DFT results

clean InP(001)-2×4 with mixed dimers, neutral N atom on P's site, 2.77 nm² cell
functional: r2SCAN+rVV10
remark: this method missed its lab check
segregation energy from the seventh atomic layer to the third atomic layer (negative if favourable): -0.26 eV
segregation energy from the seventh atomic layer to the fifth atomic layer (negative if favourable): -0.16 eV